Computed values

- PrPd2H2 [P6/mmm]: PBEsol, harmonic mean force constant of H (PBEsol) 49 N/m